Simulation summary

Q: What does revPBE give for Ta4MoWCo2 intermetallic [P4/mmm, no. 123] (1 + 1 superlattice)?
A: The net spin moment is 0.25 μ_B/atom.

Task: estimate the r²SCAN+rVV10 result for IrNi3 [R-3m] (remark: doubtful: it includes the strain energy of another functional's geometry).
Answer: E_form 0.08 eV atom⁻¹

Task: estimate the PET-OMAD-S (machine-learned potential) result for ordered PdSi0.5Ge0.5 [Pmc2_1, no. 26] (3 + 3 superlattice).
Answer: E_form -0.57 eV atom⁻¹

Task: estimate the DFT (PBEsol) result for CsSnIBr2 [P4/mmm, no. 123].
Answer: average volume per atom 41.3 Å³ per atom

Q: What does PBEsol0 give for the lead hafnium nitride PbHfN2 [Ima2, no. 46]?
A: The computed energy gap is 3.56 eV.

Task: estimate the DFT (PBEsol) result for Ni2Cu2AlIn intermetallic [P3m1, no. 156] (2 + 2 superlattice).
Answer: average volume per atom 13.4 Å³ per atom

Q: What does DFT (PBEsol) give for the tantalum vanadium nitride TaVN2 [Imm2, no. 44]?
A: The E_form is -1.31 eV atom⁻¹.

Task: estimate the HSE06@PBE result for a two-dimensional (2D) nanosheet of ordered InSe0.5S0.5 (two layers, parallel, Se over a hollow).
Answer: computed minimum direct band gap 1.853 eV

Q: What does PBE0@PBE give for a sheet of InS?
A: The electron affinity is 3.92 eV.

Task: estimate the vdW-DF-cx result for a two-dimensional (2D) nanosheet of AsSbSe2Te (remark: doubtful).
Answer: E_vac − E_VBM 5.54 eV

Q: What does PET-MAD-S 1.6 (machine-learned potential) give for Cd3ZnS2Te2 [Pm, no. 6]?
A: The polycrystalline shear modulus in the Voigt-Reuss-Hill approximation is 16.50 GPa, the aggregate Young's modulus Y (VRH) is 44.31 GPa, the ω_max(Γ) of the simulation cell is 267.8 1/cm, the Poisson's ratio from the Hill-averaged bulk and shear moduli is 0.343, the longitudinal sound velocity v_l (polycrystalline) is 3.617 km s⁻¹ and the transverse elastic wave velocity in the polycrystal is 1.768 km s⁻¹.

Task: estimate the PET-OMat-S (machine-learned potential) result for PdPtAu2 intermetallic [P-6m2, no. 187] (4 + 4 superlattice).
Answer: average volume per atom 16.7 Å³ per atom

Q: What does DFT (PBEsol) give for TiMo2RuCN [Imm2] (1 + 1 superlattice)?
A: The average volume per atom is 11.7 Å³ per atom.

Task: estimate the MACE-MPA-0 (machine-learned potential) result for SrMg2Bi2 intermetallic [P-3m1, no. 164].
Answer: E_form -0.59 eV atom⁻¹

Task: estimate the optB86b-vdW result for a two-dimensional (2D) nanosheet of tantalum(IV) sulfide (two layers, turned 180°, S over a hollow).
Answer: vacuum work function 6.11 eV

Q: What does PBE+rVV10L give for a sheet of InGaS2 (two layers, turned 180°, S over S) (remark: doubtful)?
A: The E_vac − E_VBM is 6.44 eV.

Q: What does PET-OMat-S (machine-learned potential) give for TiRuNiAl [P4mm]?
A: The E_form is -0.66 eV atom⁻¹.

Q: What does DFT (PBEsol) give for the copper scandium aluminum oxide Cu2ScAlO4 [P-6m2, no. 187] (2 + 2 superlattice)?
A: The density is 4.856 g/cm^3, the mean nearest-neighbour (NN) spacing is 1.878 Å, the unit-cell edge length a is 3.024 Å, the length of lattice vector c is 22.71 Å, the average distance from Sc to its 6 nearest neighbors is 2.059 Å and the average distance from Al to its 6 nearest neighbors is 1.972 Å.

Q: What does DFT (PBE) give for rubidium tin bromide [Pm-3m, no. 221]?
A: The E_form is -1.28 eV atom⁻¹.

Q: What does DFT (r2SCAN) give for TaNbCN [P3m1, no. 156]?
A: The unit-cell edge length a is 2.999 Å, the length of lattice vector c is 5.731 Å, the density is 11.15 g/cm^3, the mean nearest-neighbour (NN) spacing is 2.239 Å and the average distance from Nb to its 6 nearest neighbors is 2.253 Å.

Task: estimate the DFT (PBE) result for Cd2Pb2SSeTe2 [Pm, no. 6] (1 + 1 superlattice).
Answer: average distance from Pb to its 6 nearest neighbors 3.220 Å and average distance from Cd to its 6 nearest neighbors 3.271 Å

Task: estimate the DFT (PBE) result for Al6SnAu [P4/nmm] (2 + 2 superlattice) (remark: doubtful: it includes the strain energy of another functional's geometry).
Answer: E_form 0.03 eV atom⁻¹

Task: estimate the HSEsol result for a sheet of Bi2SeTe2 (remark: doubtful).
Answer: E_vac − E_VBM 6.35 eV

Q: What does r²SCAN+SOC give for La6LuSc [Pmm2] (1 + 1 superlattice)?
A: The D(E) averaged from about 0.4 eV below to about 0.4 eV above E_F is 1.555 states/eV per atom.

Q: What does DFT (PBEsol) give for CdZnSeS [P-4m2, no. 115] (4 + 4 superlattice)?
A: The average electron effective mass is 0.10 m_0.

Q: What does PBE+D3(BJ) give for SnSTe [P3m1, no. 156]?
A: The average volume per atom is 26.5 Å³ per atom.

Task: estimate the PET-OMAD-S+D3(BJ) (machine-learned potential) result for a two-dimensional (2D) nanosheet of MoSTe (two layers, parallel, S over Mo).
Answer: bilayer E_bind per unit area 1.083 J m-2

Q: What does DFT (PBE) give for WSiC2 [P6_3mc, no. 186]?
A: The average volume per atom is 11.8 Å³ per atom.

Task: estimate the DFT (r2SCAN) result for ordered NiGe0.25Si0.75 [Pm, no. 6].
Answer: computed energy gap 0.00 eV

Q: What does PET-OMAD-S (machine-learned potential) give for TaAsP [Pmmn, no. 59] (2 + 2 superlattice)?
A: The polycrystalline shear modulus in the Voigt-Reuss-Hill approximation is 88.20 GPa and the aggregate Young's modulus Y (VRH) is 221.5 GPa.

Task: estimate the r²SCAN+rVV10 result for zinc-blende gallium antimonide [F-43m, no. 216].
Answer: average volume per atom 28.5 Å³ per atom

Task: estimate the DFT (PBEsol) result for ordered Al0.5Ga0.5N [P3m1, no. 156] (2 + 2 superlattice).
Answer: density 4.736 g/cm^3, mean nearest-neighbour (NN) spacing 1.912 Å, unit-cell edge length a 3.148 Å, length of lattice vector c 10.19 Å, average distance from Ga to its 4 nearest neighbors 1.939 Å and average distance from Al to its 4 nearest neighbors 1.906 Å